Computed values

According to r2SCAN+rVV10, MoSi₂O₇ [P2₁] has a volume of 12.9 Å³ per atom. At the r2SCAN+rVV10 level, GeB2Se5 [Cmcm] shows a volume of 25.4 Å³ per atom. According to r2SCAN+U, MnGeBO₅ [Cmme] has a volume of 9.6 Å³ per atom. According to DFT-r2SCAN, TiInC [P4/mmm] has a volume of 15.0 Å³ per atom.